First-principles data

Task: estimate the r2SCAN result for Ca2Ag4Ga3Sn in P-4m2, No. 115.
Answer: formation energy -0.28 eV/atom

Q: What does r2SCAN give for Sr2AmVO6 in Fm-3m, No. 225?
A: The formation energy is -2.96 eV/atom.